Computed values

formula, space group, functional, K0 [GPa]
marcasite FeTe₂, "Pnnm, #58", PBEsol, 111
Al₂Ru, "P4/mmm, #123", revPBE, 128